* orthorhombic NbVCo (No. 38): DFT (r2SCAN) incompressibility 195 GPa
* elpasolite Rb2NaScF6: DFT (r2SCAN) incompressibility 46 GPa
* monoclinic LiGdMo2O8 (No. 13): r2SCAN+U incompressibility 88 GPa
* orthorhombic Ti2NbC3 (No. 71): DFT (r2SCAN) incompressibility 281 GPa
* tetragonal AuInI4 (No. 82): r2SCAN+rVV10 incompressibility 14 GPa
* rhombohedral Ra3Y4O9 (No. 155): r2SCAN+rVV10 incompressibility 110 GPa
* tetragonal ZrTaN (No. 129): DFT (PBEsol) incompressibility 230 GPa
* cubic double perovskite Ba2ZnWO6: DFT (r2SCAN) incompressibility 142 GPa
* rhombohedral LiCuF2 (No. 166): DFT (r2SCAN) incompressibility 65 GPa
* cubic TaMn (No. 221): DFT (r2SCAN) incompressibility 254 GPa
* monoclinic Sr2CoRuO6 (No. 12): DFT (r2SCAN) incompressibility 162 GPa
* Ca2H3I (P-3m1): r2SCAN+rVV10 incompressibility 43 GPa
* triclinic YFeW2O8 (No. 2): r2SCAN+U incompressibility 138 GPa
* orthorhombic TiRe3 (No. 71): DFT (r2SCAN) incompressibility 315 GPa
* orthorhombic Nb2C (No. 60): DFT (r2SCAN) incompressibility 248 GPa
* tetragonal CdAs2 (No. 98): DFT (r2SCAN) incompressibility 44 GPa
* rhombohedral Bi6IO12 (No. 148): DFT (r2SCAN) incompressibility 70 GPa
* tetragonal ordered In0.5Ga0.5N (No. 122): r2SCAN+rVV10 incompressibility 170 GPa
* orthorhombic Pr4FeSn8 (No. 25): DFT (r2SCAN) incompressibility 59 GPa
* CuAu-ordered CuInS2 (P-4m2): DFT (r2SCAN) incompressibility 74 GPa; vs measured: CuInS2 (chalcopyrite, I-42d): bulk modulus 71.1 GPa
* trigonal Mg3Se2S (No. 164): r2SCAN+rVV10 incompressibility 72 GPa
* LiBeP (P4/nmm): DFT (r2SCAN) incompressibility 64 GPa
* orthorhombic Nb5H4 (No. 66): DFT (r2SCAN) incompressibility 188 GPa
* NaCl-type DyP: DFT (r2SCAN) incompressibility 92 GPa
* tetragonal Ti4ZnBi2 (No. 140): DFT (r2SCAN) incompressibility 79 GPa
* orthorhombic Rh6Ga5 (No. 71): DFT (r2SCAN) incompressibility 194 GPa
* triclinic Li4P2O7 (No. 2): DFT (r2SCAN) incompressibility 58 GPa
* Lu3AlO6 (R-3): DFT (PBEsol) incompressibility 172 GPa
* orthorhombic Al5Sb3Te3 (No. 25): r2SCAN+rVV10 incompressibility 41 GPa
* orthorhombic KCuO2 (No. 63): DFT (r2SCAN) incompressibility 41 GPa
* orthorhombic MgBe2Te3 (No. 36): DFT (r2SCAN) incompressibility 51 GPa
* tetragonal Zr5H8 (No. 87): DFT (r2SCAN) incompressibility 134 GPa